Simulation summary

1. amorphous SiO2 with 4.1×10¹⁴ OH/cm², (2,4-dimethylpentadienyl)(ethylcyclopentadienyl)ruthenium adsorbed on a full inhibitor layer of bis(dimethylamino)dimethylsilane (bound by SiMe2(NMe2)2 + H* → SiC4H12N* + C2H7N; 2.1 per nm²), 1.45 nm² cell: HSE06-D3(BJ)//r2SCAN+rVV10 (remark: not checked against measurements; one patch of a glass that a learned potential made; the slab has a lower form) adsorption energy for molecular (undissociated) adsorption, negative if favorable -0.87 eV
2. pristine monoclinic HfO2(-111), ligand transfer O* + PCl3 → O-PCl2* + Cl*, which hands Cl to a top Hf atom (originally bonded to 6 O), 1.31 nm² cell: transition-state theory on r2SCAN+rVV10 (remark: not checked against measurements; the ligand ends on another atom) log10 of the surface reaction rate constant in s⁻¹ at 150 °C, from the adsorbed state 12.0, log10 of the surface reaction rate constant in s⁻¹ at 250 °C, from the adsorbed state 12.1, log10 of the surface reaction rate constant in s⁻¹ at 350 °C, from the adsorbed state 12.2
3. amorphous-phase InGaZnO4, Zn atom (bonded to 5 O; 3.97 Å from the defect) at interstitial H (charge -1; as H on metal; nearest metals Ga at 1.6 Å, Ga at 2.6 Å, In at 2.7 Å, Zn at 2.9 Å and Ga at 3.0 Å): r²SCAN (remark: not checked against measurements; a learned potential made the glass; usually not the lowest form at this charge; without the cell's charged background, about 0.2 eV higher per unit of positive charge; with the core hole its sign may differ) Zn 1s binding energy shift without final-state effects, relative to the Zn average in the defect-free film -0.14 eV, Zn 1s binding energy shift without final-state effects, relative to the same atom in the absence of the defect -0.22 eV
4. pseudomorphic Pt on single-layer WS2: r2SCAN+rVV10 (remark: this method missed its lab check on wetting) energy per atom to add ML 1, referenced to strain-free bulk metal (negative if wetting) 2.04 eV, formation energy per atom of monolayer 2 relative to the unstrained bulk metal 0.34 eV, formation energy per atom of monolayer 3 relative to the unstrained bulk metal 0.20 eV, first-monolayer wetting energy per unit area relative to the bulk metal (negative = wetting) 3.75 J/m², average energy per atom to desorb the whole first monolayer as free atoms 4.07 eV
5. otherwise H-covered Si(001)-(2×1) with SB steps (rebonded), reaction SiHCl(g) → SiHCl* (addition to dangling bonds; the Si atom bridges the two sites) at two neighbouring rebonded atoms at a step's foot (bare Si and bare Si), 4.73 nm² cell: r2SCAN+rVV10 change in zero-point energy from the separated reactants to the product 0.10 eV
6. amorphous-phase In2O3, In atom (bonded to 6 O; 2.82 Å from the defect) at interstitial H (charge -1; as a hydroxyl; nearest metals In at 2.7 Å, In at 2.8 Å, In at 2.9 Å, In at 3.0 Å and In at 3.1 Å): r²SCAN (remark: such values missed their lab check, which had only other elements; a learned potential made the glass; it may ionize in a larger cell; metals trap two of the electrons, and in HSE06 such forms are almost never as stable as charge +1) indium-115 quadrupolar coupling C_Q -289 MHz, η_Q 0.55
7. reaction 1/3 [MoF5]3(g) + 5 HCOOH(g) → Mo(s) + 5 CO2(g) + 5/2 H2(g) + 5 HF(g): rev-vdW-DF2 (remark: this method missed its lab check, putting depositions too far uphill) E_elec(products) − E_elec(reactants) 1.44 eV, free energy change of the reaction at 200 °C, 1 bar of each gas -3.43 eV, free energy change of the reaction at 300 °C, 1 bar of each gas -4.30 eV, free energy change of the reaction at 400 °C, 1 bar of each gas -5.19 eV
8. gas-phase ion-pair formation e⁻ + GaCl2(NEtMe) → GaCl2⁻ + NEtMe⁺ (rearranged) + e⁻: r2SCAN-D4//ωB97X-D3(BJ) (remark: not checked against measurements) thermodynamic threshold energy at 0 K 5.30 eV